Simulation summary

crystal & system & theory & remark & result \\
\hline
InGaZnO$_4$ in the amorphous phase & Ga atom (bonded to 4 O; 2.71 Å from the defect) at an O vacancy (charge +2; the missing O was bonded to 1 In and 2 Zn; nearest metals In at 2.2 Å, Zn at 2.4 Å, Zn at 2.5 Å, Ga at 2.7 Å and Ga at 2.8 Å) & LAK on r2SCAN geometries & such values missed their lab check; a learned potential made the glass & ⁷¹Ga quadrupole coupling C_Q (eQV_zz/h) 25.2 MHz \\
a-In–Ga–Zn–O with cation ratio In:Ga:Zn = 2:3:1 & Ga atom (bonded to 5 O at 1.85 to 1.97 Å), undefected host, quenched structure no. 2 & HSE06 on r2SCAN geometries & such values missed their lab check; a learned potential made the glass; the sign means little, as η is near 1 & ⁷¹Ga quadrupole coupling C_Q (eQV_zz/h) 9.1 MHz \\
a-In–Ga–Zn–O with cation ratio In:Ga:Zn = 1:3:6 & Ga atom (bonded to 4 O at 1.79 to 1.87 Å), undefected host, quenched structure no. 3 & DFT (r2SCAN) & such values missed their lab check; a learned potential made the glass & ⁷¹Ga quadrupole coupling C_Q (eQV_zz/h) -15.5 MHz; η (EFG) 0.76 \\
amorphous GaZnO_x (Ga/Zn = 5/1) & Ga atom (bonded to 4 O; 3.47 Å from the defect) at an O vacancy holding one H (charge -1; as H on metal; the missing O was bonded to 3 Ga; nearest metals Ga at 1.5 Å, Ga at 1.7 Å, Ga at 1.9 Å, Ga at 3.3 Å and Ga at 3.5 Å) & LAK on r2SCAN geometries & such values missed their lab check; a learned potential made the glass; metals trap two of the electrons, and in HSE06 such forms are almost never as stable as charge +1 & ⁷¹Ga quadrupole coupling C_Q (eQV_zz/h) -18.5 MHz \\